According to SevenNet-l3i5 (machine-learned potential), intermetallic Zr2Ni4ZnAl (No. 164) has an E_f of -0.52 eV per atom.

According to HSE06, intermetallic CoCu6Al (No. 123) has an average DOS within approximately ±0.4 eV of the Fermi level of 0.258 states/eV per atom and a maximum site-projected spin moment of 2.009 μ_B.

At the PET-OMat-S (machine-learned potential) level, Ge substituting for Pb (site 4 of 4) in Pb4SnS3Se2 (Imm2) (1 in 12) shows an energy of substitution of 0.84 eV.

According to r²SCAN, the (11-20) face of intermetallic MnFe3Ni (No. 160) (6.1 Å film) (remark: doubtful) has an E_vac − E_F of 3.92 eV.